Computed values

gaseous PtMe2(PMe3), name: dimethyl(trimethylphosphine)platinum
functional: binary-encounter-Bethe (BEB) theory on G0W0 levels//ωB97X-D3(BJ)
remark: not checked against measurements
peak electron-impact total ionization cross section (TICS): 29.6 Å²
electron energy E_max at peak ionization cross section: 68 eV

CH₃CH₂C adsorbed on Al/Cu-terminated η2-CuAl(001) (axes b < c < a)
functional: rev-vdW-DF2
remark: this method missed its lab check
formation energy referenced to gas-phase CH₄ and H₂: 2.66 eV

dmap adsorbed on Al/Ni-terminated NiAl(110) precovered with 5.3 Al(CH3) per nm², 0.94 nm² cell, dmap: 1-dimethylamino-2-propoxide
functional: RPBE//rev-vdW-DF2
remark: the same calculation in rev-vdW-DF2 missed its lab check on clean surfaces; an adsorbed state may be short-lived
E_f (vs. CH₄(g), H₂O(g), NH₃(g), H₂(g)): 6.92 eV
change in adsorption energy relative to the clean surface (positive = weaker binding): 1.37 eV

bare Ta(110), surface Ta atom (bonded to H and 10 Ta; level with the adsorbate-free surface's top heavy atom; one of 2 alike) beside the adsorbed product of the step NH2* → NH* + H* (earlier: NH2 is adsorbed alone), coverage 0.81 per nm²
functional: r²SCAN ΔSCF on r²SCAN+rVV10 geometries
remark: the product may have lower forms
Ta 4f7/2 BE (vs. E_F, one-point calibration to experiment): 21.93 eV
E_B(Ta 4f7/2) − E_B(substrate Ta 4f7/2): 0.36 eV
Ta 4f7/2 XPS shift due to initial-state effects, measured from the substrate's own peak: 0.45 eV
Ta 4f7/2 final-state shift vs. the substrate line: -0.09 eV

amorphous InGaZnO_x (In/Ga/Zn molar ratio 10/1/1), Zn atom (bonded to 4 O; 2.88 Å from the defect) at interstitial H (charge -1; as H on metal; nearest metals In at 1.8 Å, In at 2.8 Å, Zn at 2.9 Å, Ga at 3.2 Å and In at 3.2 Å)
functional: r²SCAN
remark: not checked against measurements; a learned potential made the glass; usually not the lowest form at this charge; includes a lasting rearrangement of the glass; without the cell's charged background, about 0.2 eV higher per unit of positive charge; with the core hole its sign may differ
initial-state contribution to the Zn 1s binding energy shift from the average over Zn atoms in the defect-free film: 0.23 eV
change in the atom's initial-state Zn 1s binding energy on introducing the defect: -0.12 eV

atomic O adsorbed on Mo(321) precovered with 1.8 acac per nm², 1.67 nm² cell, acac: acetylacetonate
functional: RPBE//rev-vdW-DF2
remark: the same calculation in rev-vdW-DF2 missed its lab check on clean surfaces; the layer has a lower arrangement that the search missed; the clean surface's cell may differ in width
change in adsorption energy relative to the clean surface (positive = weaker binding): -0.12 eV

monoclinic ZrO2 [P21/c], Zn on Zr's site, net spin 1 μB at charge -1 and 0 μB at charge -2
functional: r²SCAN + one-dimensional multiphonon theory with HSE06 coupling
remark: one charge is never the lowest (negative U); the host also self-traps holes; from an extrapolated curve; other routes probably dominate; such values missed their lab check badly, and real capture can be far faster
σ_p (direct multiphonon, 300 K, q = -2): 2.8e-15 cm²

amorphous InGaZnO_x (In/Ga/Zn molar ratio 2/1/3), In atom (neighbours O at 2.13, 2.19, 2.19, 2.22 and 2.23 Å; H at 1.97 Å; nearest metal Zn at 2.96 Å; 1.97 Å from the defect) at an O vacancy holding one H (charge +1; as H on metal; the missing O was bonded to 4 In; nearest metals In at 2.1 Å, In at 2.2 Å, In at 2.4 Å, In at 2.7 Å and Zn at 3.0 Å)
functional: r²SCAN ΔSCF
remark: not checked against measurements; a learned potential made the glass; without the cell's charged background, about 0.2 eV higher per unit of positive charge
In 3d binding energy relative to the average for indium in the defect-free film: -0.24 eV

ligand redistribution MoI₄(g) + SiH(CH₃)₃(g) → MoHI₃(g) + SiI(CH₃)₃(g)
functional: ωB97X-D3(BJ)
change in entropy from reactants to products at 298 K and 1 bar: 23.1 J/(mol K)
ΔZPE of reaction: -2.8 kJ/mol

Si vacancy near the interface in a HfO₂/SiO₂/Si(001) stack, 3.0 Å inside the Si from Si/SiO₂ interface 1 (top (001) face of Si), site with 4 bonds to Si
functional: TASK
remark: one site in one model; a nearby site is lower; a lower state of another sort isn't counted; not converged with the cell's size; the same calculation in HSE06 missed its lab check
defect effective U parameter centered on charge state 0: 0.70 eV
defect effective U parameter centered on charge state -1: 0.13 eV

wurtzite AlN [P6₃mc], Ru_Al, defect conc. 1E20/cm3, q = -2, 3 unpaired e⁻, directional avg., excl. free-carrier scattering
functional: HSE06 (partly with r²SCAN force constants) + T-matrix and Boltzmann transport
remark: the same calculation in r2SCAN missed its lab check on dopants that give free carriers; the defect's scattering is probably a little low; leaves out scattering by the defect's spin or reorientation
decrease in the lattice contribution to the thermal conductivity at 300 K: 68 %
added lattice thermal resistivity Δ(1/κ_L) at 300 K: 6.2 m K/kW

reaction Pt(CH3)2(CO)2* → Pt(CH3)(CO)2* + CH3* on Si-terminated PtSi(011) (axes b < a < c) precovered with 15.8 Si per nm², periodic surface cell of 1.58 square nanometres
functional: optB88-vdW//rev-vdW-DF2
remark: the same calculation in rev-vdW-DF2 missed its lab check on clean surfaces' barriers; the barrier may be too high, as the path starts above the reactants' lowest state; the surface itself rearranges; the search may have missed a lower arrangement of the layer
apparent activation energy relative to the gas-phase reactant: -0.65 eV
ΔE_TS relative to the clean surface (gas-phase reference for both): 0.44 eV

cubic magnesium oxide MgO [Fm3̄m], Cuᵢ, defect charge of +1
functional: r²SCAN + T-matrix
remark: not checked against measurements; the defect's scattering is probably a little low; a charged defect's resonance can depend on the cell's size; rough, as an atom is too loosely held to be harmonic
lowest phonon resonance frequency (sharp or broad resonance) in the scattering phase shifts: 1.1 THz

amorphous Ga-Zn-O with Ga:Zn = 5:1, Ga atom (bonded to 4 O; 3.28 Å from the defect) at an O vacancy (charge 0; the missing O was bonded to 2 Ga and 1 Zn; nearest metals Ga at 1.2 Å, Ga at 1.6 Å, Zn at 2.5 Å, Ga at 3.1 Å and Ga at 3.3 Å)
functional: LAK on r²SCAN geometries
remark: such values missed their lab check; a learned potential made the glass
⁷¹Ga C_Q: 17.0 MHz

gaseous Ga2(tBu)4(CH5N2)2 in the saturated vapor over solid Ga2(tBu)4(CH5N2)2 (CH5N2 has SMILES C[N-]N), hypothetical molecular crystal built by substitution in the Al analogue's structure, P21/c, 2 f.u. in the primitive cell, crystallographic disorder replaced by an ordered arrangement
functional: rev-vdW-DF2
remark: this method missed its lab check on differences between like compounds; melting and decomposition are ignored; this method overstates metal-organics' vapor pressures, on average over tenfold; this functional's sublimation energies depend on the pseudopotentials
vapour-phase mole fraction at the temperature where the vapour pressure reaches 1 Torr: 0.96

bond scission RuO₄* → RuO₃* + O* on Ru/Si-terminated CsCl-structure RuSi(110) bearing 16.5 Ru per nm², periodic surface cell of 0.97 square nanometres
functional: harmonic transition-state theory on optB88-vdW//rev-vdW-DF2
remark: the same calculation in rev-vdW-DF2 missed its lab check on clean surfaces' barriers; the surface itself rearranges; it may split as it lands; the program warned about an electronic state; may be too fast, as any rise to the separated fragments isn't counted
log10 k_f(200 °C) in s⁻¹: 11.0
log10 k_f(300 °C) in s⁻¹: 11.3
log10 k_f(400 °C) in s⁻¹: 11.6